First-principles data

NaNi4As3 (P4/mmm); r2SCAN; spin polarization of the current (negative for minority spin): 0.00 %; smallest principal plasma frequency: 3.28 eV; plasma frequency maximized over polarization directions: 5.22 eV; resistivity–mean free path product: 10.5 10⁻¹⁶ Ω m²; product of bulk resistivity and mean free path along the most favourable axis: 8.5 10⁻¹⁶ Ω m²; ρλ along the worst axis: 20.1 10⁻¹⁶ Ω m²
ScFeGe (P-62m); r2SCAN; spin polarization of the current (negative for minority spin): 0.00 %; smallest principal plasma frequency: 0.51 eV; plasma frequency maximized over polarization directions: 0.76 eV; resistivity–mean free path product: 159.6 10⁻¹⁶ Ω m²; product of bulk resistivity and mean free path along the most favourable axis: 109.2 10⁻¹⁶ Ω m²; ρλ along the worst axis: 207.6 10⁻¹⁶ Ω m²
Mo2CrB2 (P4/mbm); r2SCAN; spin polarization of the current (negative for minority spin): 0.00 %; smallest principal plasma frequency: 2.58 eV; plasma frequency maximized over polarization directions: 3.26 eV; resistivity–mean free path product: 16.7 10⁻¹⁶ Ω m²; product of bulk resistivity and mean free path along the most favourable axis: 15.7 10⁻¹⁶ Ω m²; ρλ along the worst axis: 19.0 10⁻¹⁶ Ω m²
zirconium monosulfide (ZrS) (P4/nmm); r2SCAN; spin polarization of the current (negative for minority spin): 0.00 %; smallest principal plasma frequency: 2.68 eV; plasma frequency maximized over polarization directions: 6.95 eV; resistivity–mean free path product: 9.6 10⁻¹⁶ Ω m²; product of bulk resistivity and mean free path along the most favourable axis: 7.2 10⁻¹⁶ Ω m²; ρλ along the worst axis: 28.3 10⁻¹⁶ Ω m²
Au5Sn4Sb (R-3m); r2SCAN; spin polarization of the current (negative for minority spin): 0.00 %; smallest principal plasma frequency: 7.71 eV; plasma frequency maximized over polarization directions: 8.37 eV; resistivity–mean free path product: 9.1 10⁻¹⁶ Ω m²; product of bulk resistivity and mean free path along the most favourable axis: 8.6 10⁻¹⁶ Ω m²; ρλ along the worst axis: 10.2 10⁻¹⁶ Ω m²
wilkmanite (trinickel tetraselenide) (C2/m); r2SCAN; spin polarization of the current (negative for minority spin): 37 %; smallest principal plasma frequency: 3.18 eV; plasma frequency maximized over polarization directions: 3.54 eV; resistivity–mean free path product: 20.8 10⁻¹⁶ Ω m²; product of bulk resistivity and mean free path along the most favourable axis: 18.8 10⁻¹⁶ Ω m²; ρλ along the worst axis: 22.4 10⁻¹⁶ Ω m²
niobium trisulfide-HP (P2_1/m); r²SCAN+rVV10; spin polarization of the current (negative for minority spin): 0.00 %; √⟨v_F²⟩: 4.84 10⁵ m/s; smallest principal plasma frequency: 0.18 eV; resistivity–mean free path product: 64.3 10⁻¹⁶ Ω m²; product of bulk resistivity and mean free path along the most favourable axis: 22.1 10⁻¹⁶ Ω m²; Drude plasma frequency for E ∥ a: 0.55 eV
In3Se2 (R-3m); r²SCAN+rVV10; spin polarization of the current (negative for minority spin): 0.00 %; √⟨v_F²⟩: 5.70 10⁵ m/s; smallest principal plasma frequency: 2.76 eV; resistivity–mean free path product: 30.1 10⁻¹⁶ Ω m²; product of bulk resistivity and mean free path along the most favourable axis: 29.1 10⁻¹⁶ Ω m²; ρλ along the worst axis: 32.4 10⁻¹⁶ Ω m²
Cu2HfGa (Fm-3m); r2SCAN; spin polarization of the current (negative for minority spin): 0.00 %; smallest principal plasma frequency: 5.97 eV; plasma frequency maximized over polarization directions: 5.97 eV; resistivity–mean free path product: 11.9 10⁻¹⁶ Ω m²; product of bulk resistivity and mean free path along the most favourable axis: 11.9 10⁻¹⁶ Ω m²; ρλ along the worst axis: 11.9 10⁻¹⁶ Ω m²
Ra2Ge (Fm-3m); r2SCAN; spin polarization of the current (negative for minority spin): 0.00 %; smallest principal plasma frequency: 0.56 eV; plasma frequency maximized over polarization directions: 0.56 eV; resistivity–mean free path product: 596.6 10⁻¹⁶ Ω m²; product of bulk resistivity and mean free path along the most favourable axis: 596.6 10⁻¹⁶ Ω m²; ρλ along the worst axis: 596.6 10⁻¹⁶ Ω m²
Zr3Te2 (I4/mmm); r²SCAN+rVV10; spin polarization of the current (negative for minority spin): 0.00 %; √⟨v_F²⟩: 4.81 10⁵ m/s; smallest principal plasma frequency: 1.17 eV; resistivity–mean free path product: 27.5 10⁻¹⁶ Ω m²; product of bulk resistivity and mean free path along the most favourable axis: 19.4 10⁻¹⁶ Ω m²; ρλ along the worst axis: 171.6 10⁻¹⁶ Ω m²
TlMo6O17 (P-3m1); r2SCAN; spin polarization of the current (negative for minority spin): 0.00 %; smallest principal plasma frequency: 0.03 eV; plasma frequency maximized over polarization directions: 2.91 eV; resistivity–mean free path product: 50.6 10⁻¹⁶ Ω m²; product of bulk resistivity and mean free path along the most favourable axis: 33.8 10⁻¹⁶ Ω m²; √⟨v_F²⟩: 5.78 10⁵ m/s
Ta2Te3 (C2/m); r²SCAN+rVV10; spin polarization of the current (negative for minority spin): 0.00 %; √⟨v_F²⟩: 2.98 10⁵ m/s; smallest principal plasma frequency: 1.21 eV; resistivity–mean free path product: 54.8 10⁻¹⁶ Ω m²; product of bulk resistivity and mean free path along the most favourable axis: 42.6 10⁻¹⁶ Ω m²; ρλ along the worst axis: 96.7 10⁻¹⁶ Ω m²
Mo2InN (P63/mmc); r2SCAN; spin polarization of the current (negative for minority spin): 0.00 %; smallest principal plasma frequency: 3.89 eV; plasma frequency maximized over polarization directions: 4.17 eV; resistivity–mean free path product: 14.0 10⁻¹⁶ Ω m²; product of bulk resistivity and mean free path along the most favourable axis: 13.5 10⁻¹⁶ Ω m²; ρλ along the worst axis: 14.2 10⁻¹⁶ Ω m²
Nb3SeS3 (P6_3/m); r²SCAN+rVV10; spin polarization of the current (negative for minority spin): 0.00 %; √⟨v_F²⟩: 2.12 10⁵ m/s; smallest principal plasma frequency: 0.79 eV; resistivity–mean free path product: 44.2 10⁻¹⁶ Ω m²; product of bulk resistivity and mean free path along the most favourable axis: 18.7 10⁻¹⁶ Ω m²; ρλ along the worst axis: 138.6 10⁻¹⁶ Ω m²
Sc4HfN4 (R-3m); r2SCAN; spin polarization of the current (negative for minority spin): 0.00 %; smallest principal plasma frequency: 1.80 eV; plasma frequency maximized over polarization directions: 4.20 eV; resistivity–mean free path product: 16.7 10⁻¹⁶ Ω m²; product of bulk resistivity and mean free path along the most favourable axis: 12.4 10⁻¹⁶ Ω m²; ρλ along the worst axis: 55.7 10⁻¹⁶ Ω m²
Ca3Bi4O12 (Im-3m); r2SCAN; spin polarization of the current (negative for minority spin): 0.00 %; smallest principal plasma frequency: 3.04 eV; plasma frequency maximized over polarization directions: 3.04 eV; resistivity–mean free path product: 46.1 10⁻¹⁶ Ω m²; product of bulk resistivity and mean free path along the most favourable axis: 46.1 10⁻¹⁶ Ω m²; ρλ along the worst axis: 46.1 10⁻¹⁶ Ω m²
HfReSi (P-62m); r2SCAN; spin polarization of the current (negative for minority spin): 0.00 %; smallest principal plasma frequency: 1.80 eV; plasma frequency maximized over polarization directions: 3.19 eV; resistivity–mean free path product: 36.5 10⁻¹⁶ Ω m²; product of bulk resistivity and mean free path along the most favourable axis: 20.1 10⁻¹⁶ Ω m²; ρλ along the worst axis: 61.3 10⁻¹⁶ Ω m²
Nb4Ni3 (P6/mmm); r2SCAN; spin polarization of the current (negative for minority spin): 0.00 %; smallest principal plasma frequency: 3.32 eV; plasma frequency maximized over polarization directions: 6.02 eV; resistivity–mean free path product: 10.7 10⁻¹⁶ Ω m²; product of bulk resistivity and mean free path along the most favourable axis: 6.6 10⁻¹⁶ Ω m²; ρλ along the worst axis: 15.6 10⁻¹⁶ Ω m²
TlPb3Se4 (Pm-3m); r²SCAN+rVV10; spin polarization of the current (negative for minority spin): 0.00 %; √⟨v_F²⟩: 4.60 10⁵ m/s; smallest principal plasma frequency: 2.22 eV; resistivity–mean free path product: 49.4 10⁻¹⁶ Ω m²; product of bulk resistivity and mean free path along the most favourable axis: 49.4 10⁻¹⁶ Ω m²; ρλ along the worst axis: 49.4 10⁻¹⁶ Ω m²
SrNiSn (P2_1/c); r2SCAN; spin polarization of the current (negative for minority spin): 0.00 %; smallest principal plasma frequency: 1.56 eV; plasma frequency maximized over polarization directions: 2.68 eV; resistivity–mean free path product: 42.6 10⁻¹⁶ Ω m²; product of bulk resistivity and mean free path along the most favourable axis: 30.0 10⁻¹⁶ Ω m²; ρλ along the worst axis: 74.9 10⁻¹⁶ Ω m²
MoBe (Cmcm); r2SCAN; spin polarization of the current (negative for minority spin): 0.00 %; smallest principal plasma frequency: 2.57 eV; plasma frequency maximized over polarization directions: 3.51 eV; resistivity–mean free path product: 28.9 10⁻¹⁶ Ω m²; product of bulk resistivity and mean free path along the most favourable axis: 23.5 10⁻¹⁶ Ω m²; ρλ along the worst axis: 34.3 10⁻¹⁶ Ω m²
Pu2C3-type yttrium sesquicarbide; r2SCAN; spin polarization of the current (negative for minority spin): 0.00 %; smallest principal plasma frequency: 1.35 eV; plasma frequency maximized over polarization directions: 1.35 eV; resistivity–mean free path product: 55.8 10⁻¹⁶ Ω m²; product of bulk resistivity and mean free path along the most favourable axis: 55.8 10⁻¹⁶ Ω m²; ρλ along the worst axis: 55.8 10⁻¹⁶ Ω m²
Sc2Pd3Ga (P-3m1); r2SCAN; spin polarization of the current (negative for minority spin): 0.00 %; smallest principal plasma frequency: 4.61 eV; plasma frequency maximized over polarization directions: 5.01 eV; resistivity–mean free path product: 11.7 10⁻¹⁶ Ω m²; product of bulk resistivity and mean free path along the most favourable axis: 11.0 10⁻¹⁶ Ω m²; ρλ along the worst axis: 12.1 10⁻¹⁶ Ω m²
HfZrSb (P4/nmm); r2SCAN; spin polarization of the current (negative for minority spin): 0.00 %; smallest principal plasma frequency: 2.29 eV; plasma frequency maximized over polarization directions: 4.48 eV; resistivity–mean free path product: 18.0 10⁻¹⁶ Ω m²; product of bulk resistivity and mean free path along the most favourable axis: 14.2 10⁻¹⁶ Ω m²; ρλ along the worst axis: 37.5 10⁻¹⁶ Ω m²
Y2Ir2In (P4/mbm); r2SCAN; spin polarization of the current (negative for minority spin): 0.00 %; smallest principal plasma frequency: 3.05 eV; plasma frequency maximized over polarization directions: 4.39 eV; resistivity–mean free path product: 18.9 10⁻¹⁶ Ω m²; product of bulk resistivity and mean free path along the most favourable axis: 12.8 10⁻¹⁶ Ω m²; ρλ along the worst axis: 24.8 10⁻¹⁶ Ω m²